{"compound": "SrSiV₂O₈", "space_group": "P3̄, trigonal", "method": "GAM", "V/N [A^3/atom]": 13.8}
{"compound": "RhPt₂Cu₈(0 0 1) surface", "space_group": "C2/m, monoclinic", "system": "11.1 Å thick layer", "method": "r2SCAN", "surface formation energy [J/m^2]": 1.98}